Computed values

Sr2SeBr2 in R-3m, 2D sheet, 2 ML | PBEsol+D3(BJ)+SOC | electron affinity: 3.30 eV
BaMnAs2O8 in C2/m, (110)-oriented surface, 8.9 Å thick film | r2SCAN+rVV10 (remark: not the ground state) | electron affinity: 4.77 eV
Fr4RbBr5 in Immm, (001)-oriented surface, 12.8 Å thick film | HSE | electron affinity: 1.64 eV
CaZnGe in P63/mmc, (11-20)-oriented surface, 8.5 Å thick film | vdW-DF3-opt1 | electron affinity: 3.65 eV
AgGaS2 (silver thiogallate) in Pna21, (010)-oriented surface, 11.9 Å thick film | HISS | electron affinity: 3.80 eV
BaPdO3 in P63mc, (11-20)-oriented surface, 11.3 Å thick film | r²SCAN | electron affinity: 3.57 eV
InGaTe2 in P-3m1, sheet, 1 layer | rVV10 (remark: doubtful) | electron affinity: 4.39 eV
KBiTe2 in R-3m, (11-20)-oriented surface, 4.5 Å thick film | TM | electron affinity: 2.76 eV
Rb2CuCl2Br2 in Cmce, (110)-oriented surface, 9.8 Å thick film | LAK | electron affinity: 5.29 eV
MgBiS2Br, (100) slab, film thickness ~13 Å, plane indexed on the ordered lattice | r²SCAN | electron affinity: 3.85 eV
BeZnS2 in Pna21, (100)-oriented surface, 15.5 Å thick film | r²SCAN | electron affinity: 2.70 eV
PtPS in P213, (001)-oriented surface, 11.6 Å thick film | HSE (remark: doubtful: this k-mesh is coarse for a metal) | electron affinity: 5.25 eV
TlMnCl3 (thallium manganese chloride) in Pnma, (001)-oriented surface, 21.7 Å thick film | HSE12s | electron affinity: 3.33 eV
Rb3HCl2, (11-20) slab, approximately 9 Å thick, {110} in cubic notation, with cesium replacing the outermost rubidium | GGA-PBEsol | electron affinity: 0.93 eV
CsPbBiCl6 in P312, (11-20)-oriented surface, 14.6 Å thick film | GGA-PBEsol | electron affinity: 3.45 eV
Li2MgTiO4 in I-4m2, (100)-oriented surface, 10.1 Å thick film | GGA-PBEsol | electron affinity: 3.73 eV
ZrSe2Cl2, sheet | GGA-PBEsol | electron affinity: 4.44 eV
BaZrO3 (BZO) in R-3c, (10-10)-oriented surface, 3.4 Å thick film | r²SCAN | electron affinity: 1.49 eV
Bi2InO4F in C2/m, (010)-oriented surface, 8.5 Å thick film | r²SCAN | electron affinity: 3.74 eV
MgZn4S3Te2 in R3m, (11-20)-oriented surface, 4.0 Å thick film | OFR2 | electron affinity: 2.96 eV
CaLa2ZrO6 in R-3, (11-20) surface, 8.9 Å film | GGA-PBEsol | electron affinity: 1.92 eV
LaSeO3F in P21/m, (010)-oriented surface, 3.7 Å thick film | r²SCAN | electron affinity: 2.16 eV
ZnGeO3 in Pnma, (100) surface, 10.1 Å film | LDA | electron affinity: 5.30 eV
Ag2TeS3 in Cc, (010)-oriented surface, 11.4 Å thick film | PBEsol+D3 | electron affinity: 3.66 eV
LiBaBi in P63/mmc, (11-20) surface, 7.5 Å film | revTPSS | electron affinity: 3.15 eV
In3PAs2 in Imm2, (100)-oriented surface, 4.3 Å thick film | r²SCAN | electron affinity: 3.48 eV
LiAlH4 (lithium aluminium hydride) in I41/a, (001)-oriented surface, 10.4 Å thick film | HLE16 | electron affinity: 2.50 eV
CdHg3S2Te2 in R3m, (11-20) surface, 10.9 Å film | GGA-PBEsol | electron affinity: 4.67 eV
Sr2HfS4 in Pbam, (100)-oriented surface, 14.6 Å thick film | r²SCAN | electron affinity: 3.40 eV
HfZrO4 (HZO) in Pc, (010)-oriented surface, 15.1 Å thick film | PBE0@PBE | electron affinity: 2.56 eV
Si2CGe in Fmm2, (110) surface, 4.9 Å film | TASK | electron affinity: 4.61 eV
RbZnInAs2 in C2/m, (100)-oriented surface, 20.2 Å thick film | GGA-PBEsol | electron affinity: 3.44 eV